formula & case & theory & remark & thermodynamic threshold energy at 0 K [eV] \\
\hline
the gas-phase ion-pair formation e⁻ + HCOCl → CHCl⁺ + O⁻ + e⁻ & - & r²SCAN-D4//ωB97X-D3(BJ) & not checked against measurements & 15.38 \\
Br atom elimination from SbOBr2 upon gas-phase electron capture to leave the SbOBr⁻ anion & - & B2GP-PLYP-D3(BJ)//ωB97X-D3(BJ) & not checked against measurements & -0.96 \\
reaction CoF2Cl(g) + e⁻ → CoFCl⁺(g) + F⁻(g) + e⁻ & - & B2GP-PLYP-D3(BJ)//ωB97X-D3(BJ) & not checked against measurements & 10.29 \\
e + HfO(OH) → OH + HfO+ + 2e (dissociative ionization, gas phase) & - & PBE0-D3(BJ)//ωB97X-D3(BJ) & not checked against measurements & 12.52 \\
the gas-phase dissociative ionization e⁻ + GaCl2(SMe) → GaCl(SMe)⁺ + Cl + 2 e⁻ & - & PBE0-D3(BJ)//ωB97X-D3(BJ) & not checked against measurements & 11.56 \\
the gas-phase ion-pair formation e⁻ + Ti(SiH3)(OMe)3 → Ti(OMe)3⁺ + SiH3⁻ + e⁻ & - & PBE0-D3(BJ)//ωB97X-D3(BJ) & not checked against measurements & 7.32 \\
e + C6F12O → C2F5 + (CF3)2CFCO+ + 2e (dissociative ionization, gas phase) & parent molecule: perfluoro(2-methyl-3-pentanone) & r²SCAN-D4//ωB97X-D3(BJ) & - & 11.57 \\
formation of the Sn(OH)3⁺/OH⁻ ion pair in electron collisions with free Sn(OH)4 molecules & - & B2GP-PLYP-D3(BJ)//ωB97X-D3(BJ) & not checked against measurements & 10.05 \\
dissociative ionization of gas-phase GeH2Br2 by electron impact to give GeH2Br⁺ + Br + 2e⁻ & - & B2GP-PLYP-D3(BJ)//ωB97X-D3(BJ) & not checked against measurements & 11.25 \\
gas-phase dissociative electron attachment e⁻ + dmap → (CH3)2NCH2C(O)CH3 + H⁻ & parent molecule: 1-dimethylamino-2-propoxyl radical & ωB97M-V//ωB97X-D3(BJ) & not checked against measurements & -0.16 \\
the gas-phase dissociative ionization e⁻ + Fe(C4H6)(CO)2 → Fe(C4H6)(CO)⁺ + CO + 2 e⁻ & ligand: butadiene & ωB97M-V//ωB97X-D3(BJ) & not checked against measurements; a ground state's spin is unsure & 7.46 \\
e + Ni(C2H4)(CO) → CO + Ni(C2H4)+ + 2e (dissociative ionization, gas phase) & - & r²SCAN-D4//ωB97X-D3(BJ) & not checked against measurements & 9.52 \\